| formula | space group | system | method | remark | result |
|---|---|---|---|---|---|
| wurtzite ZnO | P63mc | Na on Zn's site next to Na on Zn's site, charge -1, spin 1/2, about Cs symmetry, nucleus: O with 3 Zn at 1.92 to 1.93 Å and 1 Na at 2.19 Å, 3.3 Å from the atom with the most spin | HSE | - | principal ¹⁷O hyperfine value (smallest in size) 1.07 MHz; principal ¹⁷O hyperfine value (middle in size) 1.17 MHz; principal ¹⁷O hyperfine value (largest in size) -12.4 MHz; core-polarization part of the isotropic ¹⁷O hyperfine coupling 3.72 MHz |
| reaction Si3H8* + Cl* → SiH3SiH2SiH2* + HCl* on Si-terminated PtSi(011) (axes b < a < c) precovered with 6.3 Cl per nm² | - | simulation cell of 1.58 nm² in the surface plane | r²SCAN+rVV10//rev-vdW-DF2 | the same calculation in rev-vdW-DF2 missed its lab check on clean surfaces' barriers | reverse activation barrier from the separately adsorbed products 1.46 eV; energy of the transition state less that on the clean surface, both relative to the gas 2.02 eV |
| gaseous TaMe2 | - | name: dimethyltantalum | G0W0@ωB97X-D3(BJ)//ωB97X-D3(BJ) | not checked against measurements | binding energy of occupied level 1 (counted from the highest, with levels of like energy grouped) 6.5 eV; binding energy of occupied level 2 (counted from the highest, with levels of like energy grouped) 6.9 eV; binding energy of occupied level 3 (counted from the highest, with levels of like energy grouped) 7.1 eV; binding energy of occupied level 4 (counted from the highest, with levels of like energy grouped) 9.9 eV; binding energy of occupied level 5 (counted from the highest, with levels of like energy grouped) 10.9 eV; binding energy of occupied level 6 (counted from the highest, with levels of like energy grouped) 14.1 eV |
| reaction Ru(chd)(CO)3* → Ru(cyclo[CH2CHCHCHCHCH])(CO)3* + H* on Ru(10-15) precovered with 5.9 O per nm² | - | 1.69 nm² cell, chd: 1,3-cyclohexadiene | rev-vdW-DF2 | this method missed its lab check on clean surfaces' barriers; the layer rearranges into a higher form than its reference, and a lower one may exist; the search may have missed a lower arrangement of the layer; the clean surface was searched harder than the layer; it binds differently on the clean surface | energy of the transition state less that on the clean surface, both relative to the gas 1.94 eV |
| RuO₄ on the fluorinated rutile SnO₂(110) surface carrying 4.7 terminal and 4.7 bridging F atoms per nm² | - | intact molecule, surface coverage 0.78 nm^-2 | r²SCAN+rVV10 | - | net Bader charge on the adsorbate 0.01 e; vacuum level shift on adsorption -0.08 eV |
| bare Cu(111) slab | - | one impact of a neutral 25 eV Ne atom, incidence along the surface normal, lateral distance 0.71 Å to one Cu at the top and 1.90 Å to another Cu at the top, slab temperature 0 K | r²SCAN molecular dynamics | the pseudopotentials make the closest collision's repulsion too low; one trajectory, not a mean | kinetic energy of the reflected Ne 9.41 eV; share of its energy that the reflected Ne keeps 37.6 %; exit angle of the reflected Ne (from the normal) 34 degrees; scattering angle of the reflected Ne (from its incident direction) 146 degrees |
| gas-phase protolysis SiH(N(CH3)2)3 + PH3 → CH3N(CH3)Si(N(CH3)2)(PH2)N(CH3)CH3 + H2 | - | - | transition-state theory with Eckart tunneling on ωB97M-V//ωB97X-D3(BJ) | this method missed its lab check on rates | log10 of the rate constant in cm³ molecule⁻¹ s⁻¹ (100 °C, high-pressure limit) -49.1; log10 of the rate constant in cm³ molecule⁻¹ s⁻¹ (200 °C, high-pressure limit) -41.8; log10 of the rate constant in cm³ molecule⁻¹ s⁻¹ (300 °C, high-pressure limit) -36.9; log10 of the rate constant in cm³ molecule⁻¹ s⁻¹ (400 °C, high-pressure limit) -33.5 |
| clean (111) surface of Cu₂O | - | reacted GaEt3 (split into C4H10Ga (on O) and C2H5CuO (with CuO from the slab, with no bond to the surface)), surface concentration Γ = 0.81 nm⁻² | r²SCAN on r²SCAN+rVV10 geometries | another termination may be more stable; the surface is metastable, as it has a lower form; includes a rearrangement of the slab; other products may be lower | shift of the vacuum level by the adsorbate (relative to the adsorbate-free surface) -0.62 eV |
| free-standing (101) slab of tetragonal (P42/nmc) HfO₂ with 6 cation layers | - | indexed on a 3.6 × 3.6 × 5.2 Å cell, bare, doped with 2 N for O and 1 O vacancy per 45 Å² cell, dopants in the outermost cation layer | r²SCAN+rVV10 | not checked against measurements; the doped film is only metastable | mean change on doping in the bond vectors of cation layer 1 (counted from the face near the dopants) 0.51 Å; mean change on doping in the bond vectors of cation layer 2 (counted from the face near the dopants) 0.26 Å; mean change on doping in the bond vectors of cation layer 3 (counted from the face near the dopants) 0.08 Å; mean change on doping in the bond vectors of cation layer 4 (counted from the face near the dopants) 0.03 Å; mean change on doping in the bond vectors of cation layer 5 (counted from the face near the dopants) 0.01 Å; mean change on doping in the bond vectors of cation layer 6 (counted from the face near the dopants) 0.00 Å |
| HfCp(NMe2)3 adsorbed on hydroxylated bixbyite In2O3(111), with 3.4 bridging OH per nm² | - | coverage 0.56 per nm², intact | r²SCAN+rVV10 | not checked against measurements; a bond of the surface opens | adsorption energy (negative if bound) -1.58 eV |
| selenium-substituted monoclinic HfO₂, space group P21/c, with Se on 6.25% of anion sites | - | Hf₃₂O₆₀Se₄ supercell, cell shape and volume relaxed to zero stress | r²SCAN+rVV10 | - | mean static permittivity (at fixed strain) 20.2; lowest principal static permittivity (at fixed strain) 16.9; middle principal static permittivity (at fixed strain) 20.9; highest principal static permittivity (at fixed strain) 22.7 |
| solid Cr(C7H5F3)(C7H5N) (C7H5F3 has SMILES FC(F)(F)c1ccccc1, C7H5N has SMILES N#Cc1ccccc1) | - | P21/c phase, molecular solid, 4 formula units in each primitive cell | PBE0-D4//rev-vdW-DF2 | the same calculation in rev-vdW-DF2 missed its lab check on differences between like compounds | static sublimation energy (no vibrations) 102.2 kJ/mol; sublimation enthalpy at 298 K 96.8 kJ/mol; D4 dispersion part of the static sublimation energy 92.9 kJ/mol |
| indium phosphide | - | O–O defect pair (OP–OP), charge +2, C2v symmetry, local vibrational mode: the 5th highest of 6, shared by the defect's O and O, in a phonon gap | r²SCAN | its lab check passed, but had no case like this; the structure may be metastable in r2SCAN | harmonic wavenumber 238 cm-1; harmonic wavenumber (¹⁸O in place of ¹⁶O at both of the defect's O) 227 cm-1 |
| twin boundary on the (224̄3) plane of WC-type TaN | - | - | LDA + Landauer transport | the same calculation in r2SCAN missed its lab check on pure metals' clean boundaries; sensitive to the cell, as the crystal has few channels; its magnetic state is unsure | specific resistance of one spin channel alone (spin up) 135 fΩ m²; specific resistance of one spin channel alone (spin down) 135 fΩ m² |
| nearest-neighbor Cl_Se–Cl_Se pair on opposite sides of a free-standing 2H-WSe₂ monolayer | - | - | r²SCAN+rVV10 + spin-orbit coupling | such values missed their lab check | transition level above valence band (+2/+1) -0.12 eV; transition level below conduction band (+2/+1) 1.53 eV; transition level relative to the vacuum level (+2/+1) -5.21 eV; transition level above valence band (+1/0) 0.41 eV; transition level below conduction band (+1/0) 1.01 eV; transition level relative to the vacuum level (+1/0) -4.68 eV |
| (0001) surface of β-Si₃N₄ bearing 6.0 NH₂ and 6.0 NH per square nanometer | - | band of the antisymmetric Hf-N stretch of N bonded to two C and Hf (mixed with the rock of CH3 bonded to N; one mode per cell) at the reacting site after the step N-H* + Hf(NMe2)4 → N-Hf(NMe2)3* + HNMe2, lateral cell size 1.5 nm² | rev-vdW-DF2 | such values missed their lab check in r2SCAN+rVV10; the product may have lower forms; less sure, as it couples to atoms that were held | harmonic wavenumber 507 cm-1 |
| a-InGaO (In:Ga = 1:5) | - | O atom (neighbours Ga at 1.86 Å (which has 4 O), Ga at 1.99 Å (4 O), In at 2.09 Å (6 O)), pristine structure from quench run 3, 1 eV line broadening, absolute energy scale set by the measured peak of ZnO | r²SCAN with a full core hole | such values missed their lab check; a learned potential made the glass | onset of the O K-edge absorption (where the cross-section reaches 0.25 Mb) 532.00 eV; centroid of the O K-edge absorption (over 528 to 548 eV) 538.49 eV; peak energy of the O K-edge absorption (1st of 3 peaks) 533.8 eV; peak energy of the O K-edge absorption (2nd of 3 peaks) 539.0 eV; peak energy of the O K-edge absorption (3rd of 3 peaks) 541.3 eV |
| dissociation of BN(C(CH₃)(NCH₃))(CH₃)* into Me-amd* and B* on the Co(0001) surface | - | Me-amd: N,N'-dimethylacetamidinate | rev-vdW-DF2 | - | B-N distance in the transition state (breaking bond) 2.41 Å; magnitude of the transition state's imaginary frequency (rigid slab) 112 cm-1; net Bader charge on the adsorbate in the transition state -0.42 e; zero-point correction to the forward barrier -0.05 eV |
| Al₄Sb₃As | #215 | Ge incorporated on the Al sublattice (GeAl), ordered alloy, elemental reference states for all atomic chemical potentials | r²SCAN+rVV10 with HSE06 band edges | not checked against measurements | formation energy with Fermi level in mid gap 1.11 eV; most stable charge with Fermi level in mid gap 1 e |
| amorphous mixed oxide of indium, gallium and zinc in the atomic proportions 2:3:1 | - | O atom (neighbours In at 2.08 Å (which has 5 O), In at 2.08 Å (6 O), Zn at 2.15 Å (5 O), In at 2.50 Å (5 O); 3.76 Å from the defect) at an O vacancy (charge 0; the missing O was bonded to 3 In and 1 Ga; nearest metals In at 1.7 Å, In at 2.3 Å, Ga at 2.5 Å, Ga at 2.8 Å and In at 2.8 Å) | LAK on r²SCAN geometries | such values missed their lab check; a learned potential made the glass | quadrupole coupling C_Q of ¹⁷O 3.06 MHz; field-gradient asymmetry η 0.73 |
| rearranged hydroxylated (OH-terminated) hexagonal La₂O₃(0001) surface at an adsorbed HCl coverage of 3.3 nm⁻² | - | removal of one surface atom as H2O(g), lateral cell area of 1.20 nm² | r²SCAN+rVV10 | not checked against measurements; a rebuilt layer, which a real surface needn't reach; an upper bound | removal energy (at the easiest site found, with any ligands taken from the surface) 1.76 eV |
| cubic scandium oxide | #206 | Zr–N defect pair (ZrSc–NO), charge -2, on the Sc site with 6 O at 2.08 to 2.16 Å, atom: Zr with 5 O at 2.08 to 2.38 Å and 1 N at 2.10 Å, part of the defect | HSE06 ΔSCF on r²SCAN geometries | such values missed their lab check, which had only other elements | core-level Zr 3d binding-energy shift (relative to Zr on Sc's site at charge +1) -2.96 eV |
| amorphous In-Ga-Zn oxide (In:Ga:Zn = 1:4:1) | - | O atom (neighbours Ga at 1.85 Å (which has 4 O), Ga at 1.98 Å (5 O), In at 2.20 Å (6 O), Zn at 2.24 Å (5 O)), defect-free, quenched sample 3, 1 eV broadening, energy scale calibrated to ZnO's measured peak | r²SCAN with a full core hole | not checked against measurements; a learned potential made the glass | peak cross-section of the O K-edge absorption (1st of 2 peaks) 1.50 Mb; peak cross-section of the O K-edge absorption (2nd of 2 peaks) 0.35 Mb |
| reaction Al(CH3CH(CH2)CH3)2Cl* → Al(CH3CH(CH2)CH3)2* + Cl* on Al/Cu-terminated θ-CuAl2(101) | - | - | RPBE//rev-vdW-DF2 | this method puts whole depositions too far uphill | reaction energy (each species adsorbed separately) 0.02 eV |
| silicon carbide | #216 | F interstitial at the Si-core 90° Shockley partial dislocation, Burgers vector 1/6⟨112⟩, line along ⟨110⟩, glide plane (111), core structure: glide set, with the double-period reconstruction, one defect per 12.3 Å of line | r²SCAN | - | distance from F to its nearest atom (in the bulk, charge +1) 1.52 Å; Löwdin charge of F (in the bulk, charge +1) -0.26 e |
| β-Ga₂O₃ (010) surface without adsorbates | - | N atom (bonded to 2 C and Si, and to Ga of the surface) of intact adsorbed SiMe3(NMe2), surface concentration Γ = 0.73 nm⁻² | r²SCAN+rVV10 | the surface is metastable, as it has a lower form | bond length N-C 1.49 Å; bond length N-Si 1.86 Å; bond length N-Ga (to the surface) 2.06 Å; height above the adsorbate-free surface's top heavy atom 1.9 Å |
| bare Al(111) | - | surface Al atom (bonded to 6 Al, and to Cl and Ta of the adsorbate; 0.4 Å above the adsorbate-free surface's top heavy atom) beside intact adsorbed TaCl5, coverage 0.91 per nm² | r²SCAN ΔSCF on r²SCAN+rVV10 geometries | its lab check passed, but had no case like this | core-level Al 2p3/2 binding energy (from the Fermi level, calibrated to one measured line) 73.17 eV; core-level Al 2p3/2 binding-energy shift (relative to the substrate's own line) 0.52 eV; initial-state part of the Al 2p3/2 shift (relative to the substrate's own line) 0.49 eV; final-state (screening) part of the Al 2p3/2 shift (relative to the substrate's own line) 0.03 eV |
| luzonite Ga₃AlAs₄ | - | interstitial F (Fᵢ), atomically ordered alloy | r²SCAN with HSE06 band edges | a lower state may be missing | transition level above valence band (+1/-1) 0.17 eV; transition level below conduction band (+1/-1) 1.51 eV |
| initially bare rutile GeO2(110), after replacing 8.4 O per nm² by 2 F each | - | removal of one surface atom as GeF4(g), 1.07 nm² cell | HSE06//r²SCAN+rVV10 | not checked against measurements; an upper bound; sensitive to the slab's thickness | removal energy (at the easiest site found, with any ligands taken from the surface) 0.57 eV |
| tungsten carbide | #187 | structure type WC, [21̄1̄0] tensile test at a constant 4 GPa confining pressure, otherwise relaxed, stress and strain zeroed after hydrostatic loading | RPBE | - | true tensile stress (at 30% tensile strain) 58.9 GPa |
| single W adatom on a coherently strained Cu bilayer on a substrate of Ir(111) | - | - | r²SCAN+rVV10 | not checked against measurements; the adatom is metastable, as it's lower once it enters or rearranges the surface; it may sink or react before it hops; it's partly embedded in the top layer; the program warned about an electronic state; functionals disagree on its spin; the added element's arrangement is assumed | barrier for exchange with a surface atom 0.112 eV |
| O vacancy decorated with NH near the interface of amorphous HfO₂ on amorphous In₂O₃ | - | 2.0 Å into the a-HfO₂ from interface 1 | HSE | one site in one model; a lower state of another sort isn't counted; a lower structure may be missing; the passivant doesn't stay bonded at the defect; the defect moves or rebonds away from this site; a nearby site is lower; not checked against measurements | binding energy (positive if bound) relative to a free NH radical (Fermi level at the VBM of amorphous In2O3) 8.53 eV; binding energy (positive if bound) relative to a free NH radical (Fermi level at mid-gap of amorphous In2O3) 4.46 eV |